Computed values

r²SCAN gives La4RuAg in C2/c an electrons per atom (filled shells, La 5d) of 2.2, a band centre from the Fermi level (filled shells, La 5d) of -1.49 eV, an electrons per atom (filled shells, La 4f) of 0.2, a band centre from the Fermi level (filled shells, La 4f) of -1.76 eV, an electrons per atom (filled shells, Ru 4d) of 7.3 and a band centre from the Fermi level (filled shells, Ru 4d) of -2.43 eV.
r²SCAN predicts that TaPd5Zn in P4/mmm has an electrons per atom (filled shells, Ta 5d) of 3.7, a band centre from the Fermi level (filled shells, Ta 5d) of -3.26 eV, an electrons per atom (filled shells, Pd 4d) of 9.3, a band centre from the Fermi level (filled shells, Pd 4d) of -3.08 eV, an electrons per atom (filled shells, Zn 3d) of 10 and a band centre from the Fermi level (filled shells, Zn 3d) of -6.91 eV.
r²SCAN predicts that KAg5F8 in P1 has an electrons per atom (filled shells, K 3p) of 6.0, a band centre from the valence band top (filled shells, K 3p) of -12.17 eV, an electrons per atom (filled shells, Ag 4d) of 9.7, a band centre from the valence band top (filled shells, Ag 4d) of -1.92 eV, an electrons per atom (filled shells, F 2p) of 5.7 and a band centre from the valence band top (filled shells, F 2p) of -3.97 eV.
r²SCAN gives ordered Ba0.25Sr0.375Ca0.375 in Pmmm an electrons per atom (filled shells, Ba 5p) of 6.0 and a band centre from the Fermi level (filled shells, Ba 5p) of -14.54 eV.
r²SCAN gives Nb3B2 in P4/mbm an electrons per atom (filled shells, Nb 4d) of 4.1, a band centre from the Fermi level (filled shells, Nb 4d) of -2.46 eV, an electrons per atom (filled shells, B 2p) of 2.5 and a band centre from the Fermi level (filled shells, B 2p) of -3.31 eV.
r²SCAN gives SrPbZn2F8 in I-4 an electrons per atom (filled shells, Pb 6s) of 1.9, a band centre from the valence band top (filled shells, Pb 6s) of -4.01 eV, an electrons per atom (filled shells, Pb 6p) of 0.6, a band centre from the valence band top (filled shells, Pb 6p) of -3.42 eV, an electrons per atom (filled shells, Zn 3d) of 9.9 and a band centre from the valence band top (filled shells, Zn 3d) of -3.41 eV.
r²SCAN+rVV10 gives C11H14BrNO3 in P21 an electrons per atom (filled shells, N 2p) of 3.5, a band centre from the valence band top (filled shells, N 2p) of -2.78 eV, an electrons per atom (filled shells, Br 4p) of 5.0 and a band centre from the valence band top (filled shells, Br 4p) of -1.80 eV.
r²SCAN predicts that La5AlSi2O13 in Pm has an electrons per atom (filled shells, La 5d) of 1.1, a band centre from the valence band top (filled shells, La 5d) of -2.48 eV, an electrons per atom (filled shells, La 4f) of 0.2, a band centre from the valence band top (filled shells, La 4f) of -1.57 eV, an electrons per atom (filled shells, Al 3p) of 0.6 and a band centre from the valence band top (filled shells, Al 3p) of -2.62 eV.
r²SCAN+U predicts that Sr2Fe2O5 in Pbam has an electrons per atom (filled shells, Fe 3d) of 5.7, a band centre from the valence band top (filled shells, Fe 3d) of -5.11 eV, an electrons per atom (filled shells, O 2p) of 5.2 and a band centre from the valence band top (filled shells, O 2p) of -2.18 eV.
r²SCAN+U predicts that Sr4Fe2WMoO12 in P-1 has an electrons per atom (filled shells, O 2p) of 5.1 and a band centre from the valence band top (filled shells, O 2p) of -4.21 eV.
r²SCAN predicts that Ta2Nb3Mo3 in Immm has an electrons per atom (filled shells, Ta 5d) of 4.0, a band centre from the Fermi level (filled shells, Ta 5d) of -1.88 eV, an electrons per atom (filled shells, Nb 4d) of 4.2, a band centre from the Fermi level (filled shells, Nb 4d) of -2.02 eV, an electrons per atom (filled shells, Mo 4d) of 5.3 and a band centre from the Fermi level (filled shells, Mo 4d) of -1.94 eV.
r²SCAN gives Ba2Zn3In2 in C2/m an electrons per atom (filled shells, In 5p) of 3.1 and a band centre from the Fermi level (filled shells, In 5p) of -1.90 eV.